DFT results

gaseous RuCl, name: ruthenium monochloride by ωB97M-V//ωB97X-D3(BJ) (remark: not a one-electron transition, so may not be a spectrum's first strong band) -> change in the anion's energy on relaxing from the neutral's geometry -0.07 eV